Calculated properties

With r2SCAN0, we obtain for spinel Ga2ZnO4 [Fd-3m] a calculated band gap E_g of 5.73 eV.

Calculations on CdBi2S4 [C2/m] (lattice parameters and atomic positions from r2SCAN+rVV10) with G0W0@PBE yield a calculated band gap E_g of 1.86 eV.

Calculations on Nb2Rb3AsSe11 [Cc] with r2SCAN0 yield a calculated band gap E_g of 2.88 eV.

In the lab, Ga3SmK3B12S12I (P6322) shows an optical gap of 2.35 eV (diffuse reflectance). Calculations on Ga3SmK3B12S12I [P6322] (at the r2SCAN geometry) with r2SCAN0 (remark: 4f levels left out) yield a calculated band gap E_g of 4.34 eV.